DFT results

Formula & Space group & System & Theory & Result & measured \\
\hline
Ba3LaO4 & C2/m & - & HISS & V/N 19.7 Å3/atom & - \\
ZrO2 & Pca21 & -0.5% biaxial strain in the (010) plane & HSE06 & theoretical band gap 5.51 eV & unstrained ZrO2 (phase not stated): band gap 5.6 eV (nominal reported gap) \\
Ga & Cmcm & at 9 GPa & r²SCAN & density of states N(E) averaged over approximately E_F ± 0.2 eV 0.286 states/eV per atom; mean carrier speed at the Fermi energy 15.30 10⁵ m/s & - \\
SrSc2O4 & Ama2 & -0.5% biaxial strain in the (010) plane & PBEsol & theoretical band gap 3.56 eV & - \\